PBEsol at r2SCAN's lattice predicts that the Cl$_{\mathrm{C}}$-Sc$_{\mathrm{Si}}$ complex in 4H-SiC in P6$_3$mc (4H, q = -1, C1 defect symmetry) has a smallest bond length r(Cl–Si) at the defect centre of 2.210 angstrom. HSE06//r2SCAN+rVV10 gives the removal of one surface atom as GaCl3(g) on Cl-for-NH$_2$ exchanged GaN(10-10) at 4.1 per nm², with one NH$_2$ on each top Ga and one H on each top N before the exchange (0.99 nm² surface cell) (remark: not checked against measurements; an upper bound) an energy of removal at the most favourable site found, using surface ligands where any are needed of 8.88 eV. G0W0@ωB97X-D3(BJ)//ωB97X-D3(BJ) gives gaseous CoH (name: cobalt monohydride) (remark: not checked against measurements) an E$_B$ of occupied level 1 (numbered from the HOMO, degenerate levels grouped) of 7.4 eV, an E$_B$ of occupied level 2 (numbered from the HOMO, degenerate levels grouped) of 8.6 eV, an E$_B$ of occupied level 3 (numbered from the HOMO, degenerate levels grouped) of 8.7 eV, an E$_B$ of occupied level 4 (numbered from the HOMO, degenerate levels grouped) of 10.1 eV, an E$_B$ of occupied level 5 (numbered from the HOMO, degenerate levels grouped) of 10.7 eV and an E$_B$ of occupied level 6 (numbered from the HOMO, degenerate levels grouped) of 11.0 eV. PBEsol on HSE06 geometries gives Bi on Si's site next to S on Si's site in diamond cubic Si in Fd-3m (charge 0, spin 1/2, about Cs symmetry, nucleus: S with 3 Si at 2.30 to 2.33 Å, part of the defect, 2.33 Å from the atom with the most spin) (remark: probably depends on the cell's size; the isotropic part lacks core polarization) an A$_{iso}$(³³S) of 105 MHz and a ³³S anisotropic hf interaction constant b (A$_{parallel}$ = a$_{iso}$ + 2b) of 2.03 MHz. HISS predicts that an As vacancy near the heterointerface of Al$_{0.25}$Ga$_{0.75}$As grown pseudomorphically on GaAs(001) (6.4 Å inside the GaAs layer from interface no. 1, 4-fold Ga coordination) (remark: one site in one model; the same calculation in HSE06 missed its lab check) has an effective correlation energy U_eff at charge state +2 of -0.20 eV, an effective correlation energy U_eff at charge state +1 of 0.94 eV and an effective correlation energy U_eff at charge state 0 of -0.09 eV. r2SCAN ΔSCF on r2SCAN+rVV10 geometries predicts that a Cl atom (bonded to 2 Hf of the surface) of reacted PCl3 (split into Cl2P (on Hf and O) and Cl (on Hf)) on bare monoclinic-phase HfO$_2$ (-111) substrate (areal coverage of 0.76 per square nanometer) (remark: not checked against measurements; other products may be lower) has a ΔBE(Cl 2p3/2) vs. Cl bonded to P in PCl$_3$(g) of -2.89 eV, an initial-state contribution to the chlorine 2p3/2 chemical shift from chlorine bonded to phosphorus in PCl$_3$ vapour of -1.46 eV and a final-state contribution to the Cl 2p3/2 core-level shift relative to Cl bonded to P in gas-phase PCl$_3$ of -1.43 eV. HSE06 on r2SCAN+rVV10 geometries predicts that vacancy-compensated La-doped ZrO$_2$ in the antipolar Pbca structure, 6.25% La on cation sites, 1.56% V_O on O sites (epitaxially strained to the (111) plane of the polar phase at -3% biaxial strain, in its own lowest-energy orientation, single Zr$_{30}$La$_2$O$_{63}$ SQS) (remark: not checked against measurements) has a calculated E$_{gap}$ (counting any defect levels) of 4.8 eV. rev-vdW-DF2 gives OsF$_6$ as a crystalline solid (molecular crystal, orthorhombic, sp. gr. Pnma, 4 f.u. per unit cell) (remark: this method missed its lab check on differences between like compounds; the crystal's electronic state is unsure; a free molecule's electronic state is unsure; this functional's sublimation energies depend on the pseudopotentials) a vibrationless sublimation energy Δ$_{sub}$E at 0 K of 47.2 kJ mol⁻¹, a solid-to-gas enthalpy change at 298 K of 41.4 kJ mol⁻¹, an energy required to separate the crystal into isolated molecules frozen at their crystal geometry of 47.2 kJ mol⁻¹ and an energy change upon gas-phase geometry optimization of a molecule extracted from the crystal of 0.0 kJ mol⁻¹.